Simulation summary

Crystal; Space group; Functional; Result
monoclinic C10H18O6Zn; P21/c; r2SCAN+rVV10 shifted to the HSE06 gap; "direct optical absorption onset E_onset at 1 μm⁻¹ 4.30 eV; calculated offset of the absorption onset above the band gap 0.12 eV; direct optical absorption onset E_onset at 10 μm⁻¹ 4.53 eV; α_dir(589 nm) 0.00 per μm; η_max of an ideal 0.5 μm thick solar cell (direct transitions only) 0.0 %"
monoclinic Sr2AgFe2N3; C2/c; DFT-r2SCAN; "Ag 4d PDOS per atom integrated over occupied states 9.7; normalized first moment of the occupied Ag 4d projected density of states about the VBM -5.47 eV; Fe 3d PDOS per atom integrated over occupied states 6.4; normalized first moment of the occupied Fe 3d projected density of states about the VBM -3.16 eV; N 2p PDOS per atom integrated over occupied states 4.5; normalized first moment of the occupied N 2p projected density of states about the VBM -3.57 eV"
orthorhombic Hf2ZrNiPt2Al3; Amm2; DFT-r2SCAN; B0 167 GPa
triclinic Mg2CdO2(SO4); P-1; DFT-r2SCAN; "hole effective mass along a direction 9° from [110] 4.7 mₑ; hole effective mass along a direction 22° from [01−1] 14 mₑ; hole effective mass along a direction 19° from [1−1−1] 47 mₑ"
MgRhPdSn; F-43m; DFT-r2SCAN; "elastic modulus c11 151 GPa; elastic modulus c12 142 GPa; elastic modulus c44 79.8 GPa"
orthorhombic BaMgIn2Sn; Imm2; DFT-r2SCAN; calculated E_gap 0.00 eV
rhombohedral K3Bi3NpS8; R-3m; r2SCAN+rVV10; CBM effective mass 12.00 mₑ
Sr3AlHO4; I4/mcm; r2SCAN shifted to the HSE06 gap; "direct optical absorption onset E_onset at 1 μm⁻¹ 6.17 eV; calculated offset of the absorption onset above the band gap 0.12 eV; direct optical absorption onset E_onset at 10 μm⁻¹ 6.58 eV; α_dir(589 nm) 0.00 per μm; η_max of an ideal 0.5 μm thick solar cell (direct transitions only) 0.0 %"